| Formula | Theory | Interfacial distance [Å] |
|---|---|---|
| Pd(111) on NiSi(111) (MnP structure) | r²SCAN+rVV10 | 1.66 |